DFT results

formula & space group & case & functional & remark & result \\
\hline
monoclinic (P21/c) Hf0.5Zr0.5O2 with Lu on 12.5% of the cation sites and compensating vacancies on 3.12% of the O sites & - & stress-free, one quasi-random Hf14Zr14Lu4O62 cell & r²SCAN & - & tr(ε^S)/3 (static, relative) 17.9; lowest eigenvalue of the clamped static dielectric tensor 15.3; median principal value of the static relative permittivity tensor, constant strain 18.4; maximum principal static dielectric constant, strain-clamped 19.9 \\
hafnium zirconium oxide HfZrO4 & Cmmm & B_i, atoms exchanged with reservoirs of the pure elements & HSE06 & a lower state may be missing; not checked against measurements & defect formation energy E^f for a mid-gap Fermi level -1.79 eV; q minimizing the formation energy E_f(q) at EF = Eg/2 above the VBM 3 e; charge-state +3 formation energy (EF at the VB maximum) -9.77 eV; charge-state -3 formation energy (EF at the VB maximum) 17.97 eV \\
intermetallic Ta2Be & I4/mcm & r2SCAN-relaxed structure & r2SCAN + SOC + Boltzmann transport with a constant mean free path & not checked against measurements & transverse orbital magnetoresistance ratio averaged over three axes for field times mean free path of 100 T nm 1.7 %; transverse orbital magnetoresistance ratio averaged over three axes for field times mean free path of 1000 T nm 57 %; orbital LMR at B × MFP = 100 T nm (mean of three axes) 0.59 %; orbital LMR at B × MFP = 1000 T nm (mean of three axes) 13 % \\
gallium antimonide GaSb & F-43m & slip by 1/6[11-2] on (111), glide-set plane, p-type with a carrier density of 2×10²⁰ cm^-3 & HSE06 on r2SCAN geometries & not checked against measurements; the cell has little or no gap & γus (normal relaxation only) 1077 mJ/m²; GSFE at full slip (normal relaxation only) 40.4 mJ/m² \\
monoclinic O2Zr & - & V_Zr–V_O, charge -3, spin 1/2, on the O site with 3 Zr at a mean 2.09 Å, about C1 symmetry, nucleus: Zr with 7 O at 2.06 to 2.28 Å, 3.39 Å from the atom with the most spin & DD-PBE0 on HSE06 geometries & not checked against measurements & quadrupole interaction constant eQV_zz/h for zirconium-91 -25.9 MHz \\
(Al, Sb) co-doped rutile TiO2 with 1 Al and 1 Sb on Ti sites in 8 formula units & - & lowest-energy configuration found, zero stress, space group Imm2, ideal rutile axes a ≤ b & r2SCAN+rVV10 & not checked against measurements; functionals disagree on whether it's polar; undoped rutile TiO2 comes out much too soft; includes local shifts around the defects & average Ti polar off-centering along a 0.000 Å; mean Ti polar displacement ⟨ub⟩ 0.000 Å; average polar displacement of Ti along c 0.045 Å; polarization estimated from nominal ionic charges 5.9 μC/cm2 \\
clean W(110) surface & - & reaction HfCpCl3 → C5H4Cl3Hf* + H* (by C-H scission; HfCpCl3 = trichloro(cyclopentadienyl)hafnium) at a full inhibitor layer of acetylacetone (enol) (bound by Hacac → C5H7O2* + ½ H2; 2.7 per nm²), lateral cell area: 1.48 nm² & r2SCAN+rVV10 & - & QTAIM charge of the reacting W atom at the transition state 0.34 e; QTAIM charge of the reacting C atom at the transition state -0.29 e; QTAIM charge of the reacting H atom at the transition state -0.13 e \\
hydrogenated amorphous silicon nitride (a-SiN:H, 20 at.% H, Si44N62H26 supercell) & - & reaction Si-N + H2S → Si-SH + H-N of one molecule with one Si-N bond, at one 1.77 Å bond picked as typical, with the attacked Si bonded to 1 H and 3 N, and the leaving N to 3 Si at angles of 106° and 126° to the bond, at the transition state & r2SCAN+rVV10 & the glass is a bond-switching model; other bonds change too; the highest of 2 saddles; a higher saddle may lie on the way & interatomic distance from the attacked Si center to the leaving-group N 2.06 Å; Si–S distance (attacked atom to the molecule's S) 3.31 Å; separation between the incoming molecule's S and the transferred H 1.89 Å; distance between the leaving N and the transferred H 1.12 Å \\
MFM capacitor at V = 0 (film: Pca21 HfO2 (001), both electrodes: TaN (111) with Ta termination) & - & abrupt-interface monodomain model, film of 8 cation planes numbered in the direction P points, TaN (rock salt) epitaxially strained to the film, P vs. cubic fluorite & r2SCAN+rVV10 & not checked against measurements; an electrode reconstructed & LDOS at EF (cation plane 1) 0.19 per eV per cation; LDOS at EF (cation plane 2) 0.0094 per eV per cation; LDOS at EF (cation plane 3) 0.00056 per eV per cation; LDOS at EF (cation plane 4) 7e-05 per eV per cation; LDOS at EF (cation plane 5) 7.7e-05 per eV per cation; LDOS at EF (cation plane 6) 0.0010 per eV per cation \\
reaction Al(EtCp)Cl* → AlCl* + (EtCp)* on Al/Ni-terminated NiAl(110) & - & - & optB88-vdW//rev-vdW-DF2 & the same calculation in rev-vdW-DF2 missed its lab check; the saddle has no imaginary mode on a rigid slab & activation energy from the adsorbed reactant 0.55 eV \\
In/Nb co-substituted HfO2 (monoclinic, P21/c) with cation fractions of 12.5% and 12.5%, respectively & - & relaxed lattice parameters and positions (zero stress), one Hf24In4Nb4O64 SQS, no configurational averaging & HSE06 on r2SCAN+rVV10 geometries & not checked against measurements & ΔE relative to the polar Pca2_1 phase -54.4 meV per formula unit \\
gas-phase reaction AlMe2Cl + NH3 → AlMeCl(NH2) + CH4 & - & - & ωB97M(2)//PBE0-D3(BJ) & not checked against measurements & reaction enthalpy change, ΔH_rxn (298 K) -96.2 kJ/mol \\
the reaction MoO2Br2* → MoO2Br* + Br* on Mo(110) precovered with 10.7 H per nm² & - & 1.12 nm² cell & rev-vdW-DF2 & the layer rearranges into a higher form than its reference, and a lower one may exist & stretched Mo-Br bond length in the TS geometry (bond breaking) 3.35 Å; rigid-slab imaginary frequency at the first-order saddle point, given as a positive number 54 1/cm; net adsorbate charge at the transition state from Bader analysis -1.75 e; ZPE correction to the forward barrier -0.01 eV \\
WF6 + HN(CH3)2 → W(N(CH3)2)F5 + HF (protonolysis, gas phase) & - & - & transition-state theory with Eckart tunneling on PW6B95-D3(BJ)//ωB97X-D3(BJ) & the same calculation in ωB97M-V missed its lab check on rates & log10 of the bimolecular rate constant in cm³/(molecule·s) at 100 °C (high-pressure limit) -26.4; log10 of the bimolecular rate constant in cm³/(molecule·s) at 200 °C (high-pressure limit) -23.9; log10 of the bimolecular rate constant in cm³/(molecule·s) at 300 °C (high-pressure limit) -22.2; log10 of the bimolecular rate constant in cm³/(molecule·s) at 400 °C (high-pressure limit) -21.0 \\
a-Si3N4 with 4.3 NH2/nm² and 4.3 NH/nm² & - & reaction N-[C2H6ClSi]* + Ru(EtCp)2 → N-Ru(EtCp)* + [C2H6ClSi]EtCp (Ru(EtCp)2 = bis(ethylcyclopentadienyl)ruthenium) at a full inhibitor layer of dichlorodimethylsilane (bound by SiMe2Cl2 + H* → SiC2H6Cl* + HCl; 2.6 per nm²), surface cell area 1.16 nm², p = 10 Pa & transition-state theory on HSE06-D3(BJ)//r2SCAN+rVV10 & not checked against measurements; from a constrained structure, not a true saddle; its edge-sharing tetrahedra may be unusually reactive; one patch of a glass that a learned potential made; the final products' energy is unknown; the slab has a lower form; with estimated vibrations & log10 of the net turnover frequency in s⁻¹ at 150 °C, neglecting competing reactions -67.3; log10 of the net turnover frequency in s⁻¹ at 250 °C, neglecting competing reactions -54.7; log10 of the net turnover frequency in s⁻¹ at 350 °C, neglecting competing reactions -46.1 \\
Cr–As pair (neutral atoms, isolated) & - & for the lowest-energy unrestricted determinant found & scalar-relativistic r2SCAN & - & mean-square total spin ⟨S²⟩ at a distance of 2 Å 4.71; mean-square total spin ⟨S²⟩ at a distance of 2.2 Å 5.14 \\
the gas-phase reaction Al(CH3)3 + B(OH)(OSiH3)2 → Al(OB(OSiH3)2)(CH3)2 + CH4 & - & second reactant: a molecular model of boron's hydroxyl; surface modeled: silica & transition-state theory with Eckart tunneling on ωB97M-V//ωB97X-D3(BJ) & not checked against measurements; overstated, as the saddle lies below the reactants & log10 of the per-collision reaction probability at 100 °C in the high-pressure limit -4.3; log10 of the per-collision reaction probability at 200 °C in the high-pressure limit -4.6; log10 of the per-collision reaction probability at 300 °C in the high-pressure limit -4.8; log10 of the per-collision reaction probability at 400 °C in the high-pressure limit -5.0 \\
W((CH3)3CN)(N(CH3)2)2 adsorbed on Si-terminated tetragonal WSi2(112) & - & - & rev-vdW-DF2 & - & shortest adsorbate-to-substrate W–Si bond distance 2.50 Å; d_min(W_ads-W_surf) 3.29 Å; shortest adsorbate-to-substrate N–Si bond distance 1.83 Å; d(C–C) in the adsorbate 1.54 Å; d_max(W-N) within the adsorbate 2.36 Å; d_max(C-N) within the adsorbate 1.48 Å \\
silicon vacancy close to the Si(001)/HfO2 interface & - & in Si, 1.7 Å from interface 1 (upper Si(001) face in contact with HfO2), site coordinated by 4 Si & HISS & one site in one model; includes a wider rearrangement of the stack; not converged with the cell's size; the same calculation in HSE06 missed its lab check & effective correlation energy U_eff at charge state +1 1.65 eV; effective correlation energy U_eff at charge state 0 -1.07 eV \\
clean Cu(111) surface & - & reaction HfCp(NMe2)3 → Hf(C5H5)(NMe2)2* + NMe2* (HfCp(NMe2)3 = (cyclopentadienyl)tris(dimethylamido)hafnium) at a full inhibitor layer of butyl(dimethylamino)dimethylsilane (bound by SiMe2(nBu)(NMe2) → SiC8H20N* + ½ H2; 1.3 per nm²), surface cell area 1.48 nm², p = 10 Pa & transition-state theory on optB88-vdW//r2SCAN+rVV10 & not checked against measurements; the inhibitors move aside, over an unknown barrier; the product can fall back, so it assumes a further step that takes 1 s; with estimated vibrations & log10 of the net turnover frequency in s⁻¹ at 150 °C, neglecting competing reactions -23.9; log10 of the net turnover frequency in s⁻¹ at 250 °C, neglecting competing reactions -22.6; log10 of the net turnover frequency in s⁻¹ at 350 °C, neglecting competing reactions -21.8 \\
an O vacancy holding one H in amorphous In-Ga oxide (In:Ga = 2:1) & - & mean over sites, Fermi level at the conduction band minimum, against ½O2 and ½H2 & DD-PBE0 & a learned potential made the glass; not checked against measurements & defect formation energy E^f[X^q] for q = +1 3.21 eV \\
zinc indium gallium oxide ZnInGaO4 & R3m & Mg_In, ordered host, defect in charge state +1 & r²SCAN & - & magnesium–oxygen distance for the 2 closest oxygen neighbors 2.01 Å; Mg–O stretching force constant for the 2 nearest O neighbors 4.5 eV/Å²; d(Mg–O) for the 3rd–4th nearest O atoms 2.09 Å; radial force constant per pair for the 3rd to 4th shortest Mg–O distances 3.0 eV/Å²; distance between Mg and its 5th closest O neighbour 2.17 Å; k_stretch(Mg–O) for the 5th nearest O 0.6 eV/Å² \\
an O vacancy near the interface of amorphous HfO2 on amorphous InGa3Zn2O8 & - & 0.9 Å into the amorphous HfO2 from interface 2, total charge +2, reaction: H in the O vacancy + H on a nearby anion → the vacancy + H2 & HSE06 + transition-state theory with a kT/h prefactor & one path at one site in one model; not checked against measurements & order of magnitude, log10(k/s⁻¹), of the forward rate with zero-point vibrational energy correction at 125 °C -6.9; order of magnitude, log10(k/s⁻¹), of the forward rate with zero-point vibrational energy correction at 400 °C 1.4; log10 of the backward rate constant in s⁻¹, including ZPE correction, at 125 °C 8.9; log10 of the backward rate constant in s⁻¹, including ZPE correction, at 400 °C 10.8 \\
amorphous HfO2 with 6.7 OH/nm² & - & reaction O-H* + Ru(EtCp)2 → O-Ru(EtCp)* + EtCpH (Ru(EtCp)2 = bis(ethylcyclopentadienyl)ruthenium) at a full inhibitor layer of aniline (bound by aniline + OH* → C6H6N* + H2O; 4.2 per nm²), surface cell area 1.19 nm², p = 10 Pa & transition-state theory on r2SCAN+rVV10 & not checked against measurements; from a constrained structure, not a true saddle; one patch of a glass that a learned potential made; with estimated vibrations & Arrhenius activation energy at 250 °C, relative to the adsorbed state 5.38 eV; base-10 logarithm of the Arrhenius A factor for reaction from the adsorbed precursor state in s⁻¹ at 250 °C 12.5; log10(k/s⁻¹) from the adsorbed state at 250 °C -39.4; log10 of the reaction probability at 250 °C -51.2 \\